AlH3 adsorbate on Co(0001) by rev-vdW-DF2 (remark: this method missed its lab check; some starts fell apart, so it may be short-lived) -> chemisorption or physisorption energy (negative if bound) -2.44 eV, E_f relative to Al(s) and H2(g) -1.06 eV